{"formula": "AlInAs2(112) [P-4m2] [zincblende (110)]/CdSnP2(110) [I-42d], fit 2", "xc": "r2SCAN+rVV10 with dielectric-dependent hybrid r2SCAN band edges", "remark": "not checked against measurements", "valence offset (film less substrate) [eV]": 0.13, "conduction offset (film less substrate) [eV]": 0.43}
{"formula": "HfIr3 on AlGaSb2(001)", "xc": "r2SCAN with HSE06 band edges", "remark": "this method failed its lab check", "electron barrier [eV]": 0.53, "hole barrier [eV]": 0.31}
{"formula": "Al0.4375Ga0.5625P/GaAs0.3125P0.6875 on GaAs0.3125P0.6875(001)", "xc": "HSE06 + SOC", "electron barrier from the first layer into the second [eV]": 0.357, "hole barrier from the first layer into the second [eV]": -0.421, "theoretical first layer's gap [eV]": 2.120, "theoretical second layer's gap [eV]": 2.056}
{"formula": "interface of GaAs with In0.125Ga0.875As0.4375P0.5625 on a (001) GaAs substrate", "xc": "HSE06 + SOC", "electron barrier from the first layer into the second [eV]": 0.176, "hole barrier from the first layer into the second [eV]": 0.189, "theoretical first layer's gap [eV]": 1.304, "theoretical second layer's gap [eV]": 1.669}
{"formula": "PtS2(0001) [P-3m1] deposited on Ag2GeS3(100) [Cmc2_1]", "xc": "r2SCAN+rVV10", "work of separation [J/m²]": 0.29, "shortest distance across [Å]": 3.20, "interface dipole [eV]": -0.08}
{"formula": "F-43m ZnTe(110) on Pnma P2O5(100)", "xc": "r2SCAN+rVV10", "work of separation [J/m²]": 0.08, "shortest distance across [Å]": 2.64, "interface dipole [eV]": 0.05}
{"formula": "interface of BaZrO3 with PbZrO3 on a (001) PbZrO3 substrate", "xc": "a dielectric-dependent hybrid + SOC", "hole barrier from the first layer into the second [eV]": -1.019, "theoretical first layer's gap [eV]": 5.262, "theoretical second layer's gap [eV]": 3.495}
{"formula": "NbS2–1L-ZrSe2 interface", "xc": "r2SCAN+rVV10", "unrelaxed work of separation [J/m²]": 0.271, "spacing [Å]": 3.281, "work function of the contact [eV]": 6.294, "change of vacuum level on adding the sheet [eV]": -0.301}